Simulation summary

With r2SCAN+rVV10, we obtain for EuOs4Sb12 (Im-3) a number of electrons in occupied 5d states per Eu atom of 1.7, a number of electrons in occupied 4f states per Eu atom of 6.8, a centre of gravity of the occupied Eu 4f states with respect to the Fermi energy of -0.51 eV, a number of electrons in occupied 5d states per Os atom of 7.3, a centre of gravity of the occupied Os 5d states with respect to the Fermi energy of -2.00 eV and a number of electrons in occupied 5s states per Sb atom of 1.6.

Calculations on Cs2Ni3S4 (P63/mmc) with r2SCAN+rVV10 yield a number of electrons in occupied 5p states per Cs atom of 6.0, a barycentre of the filled part of the Cs 5p band referenced to the valence band edge Ev of -8.91 eV, a number of electrons in occupied 3d states per Ni atom of 8.7, a barycentre of the filled part of the Ni 3d band referenced to the valence band edge Ev of -1.51 eV, a number of electrons in occupied 3p states per S atom of 4.8 and a barycentre of the filled part of the S 3p band referenced to the valence band edge Ev of -3.66 eV.

Calculations on W₄O₄(PO₄)₅ (No. 9) with r2SCAN+U yield a number of electrons in occupied 5d states per W atom of 3.1, a barycentre of the filled part of the W 5d band referenced to the valence band edge Ev of -5.80 eV, a number of electrons in occupied 3p states per P atom of 1.0, a barycentre of the filled part of the P 3p band referenced to the valence band edge Ev of -7.14 eV, a number of electrons in occupied 2p states per O atom of 4.9 and a barycentre of the filled part of the O 2p band referenced to the valence band edge Ev of -4.65 eV.

Calculations on the Sc-Zn-Al compound ScZn₂Al₂ (No. 139) with r²SCAN yield a number of electrons in occupied 3d states per Sc atom of 2.0, a centre of gravity of the occupied Sc 3d states with respect to the Fermi energy of -1.75 eV, a number of electrons in occupied 3d states per Zn atom of 9.9, a centre of gravity of the occupied Zn 3d states with respect to the Fermi energy of -7.91 eV, a number of electrons in occupied 3p states per Al atom of 2.8 and a centre of gravity of the occupied Al 3p states with respect to the Fermi energy of -3.72 eV.

Calculations on the Cu-Au-Al compound Cu₂Au₇Al₂ (No. 12) with r²SCAN yield a number of electrons in occupied 3d states per Cu atom of 9.8, a centre of gravity of the occupied Cu 3d states with respect to the Fermi energy of -2.84 eV, a number of electrons in occupied 5d states per Au atom of 9.7, a centre of gravity of the occupied Au 5d states with respect to the Fermi energy of -4.86 eV, a number of electrons in occupied 3p states per Al atom of 2.6 and a centre of gravity of the occupied Al 3p states with respect to the Fermi energy of -4.58 eV.

With r²SCAN, we obtain for Nb2NiB3 (Fmmm) a number of electrons in occupied 4d states per Nb atom of 4.1, a centre of gravity of the occupied Nb 4d states with respect to the Fermi energy of -3.17 eV, a number of electrons in occupied 3d states per Ni atom of 8.7, a centre of gravity of the occupied Ni 3d states with respect to the Fermi energy of -2.90 eV, a number of electrons in occupied 2p states per B atom of 2.6 and a centre of gravity of the occupied B 2p states with respect to the Fermi energy of -4.37 eV.

With r²SCAN, we obtain for the Na-Pt-In compound Na₂Pt₃In (No. 166) a number of electrons in occupied 5d states per Pt atom of 9.1, a centre of gravity of the occupied Pt 5d states with respect to the Fermi energy of -2.74 eV, a number of electrons in occupied 5s states per In atom of 1.3, a centre of gravity of the occupied In 5s states with respect to the Fermi energy of -6.15 eV, a number of electrons in occupied 5p states per In atom of 2.2 and a centre of gravity of the occupied In 5p states with respect to the Fermi energy of -3.41 eV.

Calculations on K2AuAsS4 (P21/m) with r2SCAN+rVV10 yield a number of electrons in occupied 3p states per K atom of 6.0, a barycentre of the filled part of the K 3p band referenced to the valence band edge Ev of -13.15 eV, a number of electrons in occupied 5d states per Au atom of 9.6, a barycentre of the filled part of the Au 5d band referenced to the valence band edge Ev of -3.17 eV, a number of electrons in occupied 4s states per As atom of 1.4 and a barycentre of the filled part of the As 4s band referenced to the valence band edge Ev of -13.14 eV.